Simulation summary

rhombohedral-stacked MoS2 bilayer in the AbA BcB configuration, out-of-plane pressure of 2 GPa, stacking labeled bottom to top, anions in uppercase | optB86b-vdW (remark: not checked against measurements) | valence band maximum relative to the vacuum above: -5.559 eV | conduction band minimum relative to the vacuum above: -4.459 eV
a parallel bilayer of WS2 in AbA BcB stacking, at -4% biaxial strain, sites lettered from the bottom, anions in capitals | HSE06 on r²SCAN+rVV10 geometries (remark: not checked against measurements) | valence band maximum relative to the vacuum above (at K): -5.974 eV | share of the valence band maximum on layer 1 from the bottom: 0.00 % | share of the valence band maximum on layer 2 from the bottom: 100 % | conduction band minimum relative to the vacuum above (at 0.51 of the way from Γ to K): -3.802 eV | share of the conduction band minimum on layer 1 from the bottom: 55 % | share of the conduction band minimum on layer 2 from the bottom: 45 %
a 5-layer stack of WSe2 in AbA BcB AbA BaB AbA stacking, sites lettered from the bottom, anions in capitals | HSE06 on r²SCAN+rVV10 geometries (remark: not checked against measurements) | valence band maximum relative to the vacuum above (at Γ): -5.228 eV | share of the valence band maximum on layer 1 from the bottom: 8 % | share of the valence band maximum on layer 2 from the bottom: 34 % | share of the valence band maximum on layer 3 from the bottom: 36 % | share of the valence band maximum on layer 4 from the bottom: 19 % | share of the valence band maximum on layer 5 from the bottom: 4 %
parallel-stacked bilayer BN (Ab Bc registry), strain: -4% biaxial, stacking order: bottom → top, anions: uppercase | LDA (remark: not checked against measurements) | valence band maximum relative to the vacuum above: -5.821 eV | conduction band minimum relative to the vacuum above: -1.273 eV